Simulation summary

Crystal, Symmetry, Theory, Plasma frequency [eV], Rms Fermi velocity [×10⁵ m/s], Resistivity times mean free path [×10⁻¹⁶ Ω m²], Lowest plasma frequency [eV], Highest plasma frequency [eV], Resistivity times mean free path along best axis [×10⁻¹⁶ Ω m²]
tetragonal La2Au4Al3Sn, "P-4m2, no. 115", r2SCAN meta-GGA, 5.02, 6.61, 13.7, 4.19, 5.38, 12.0
tetragonal Hf2NiSi2, "P4/mbm, no. 127", r2SCAN meta-GGA, 2.82, 3.61, 25.1, 2.78, 2.88, 24.0
TiPt3Cu2, Cmmm, r2SCAN meta-GGA, 4.52, 5.27, 13.9, 4.02, 4.76, 12.6
Ce2Co12P7, P-6, r2SCAN meta-GGA, 0.88, 0.90, 69.6, 0.77, 1.06, 49.0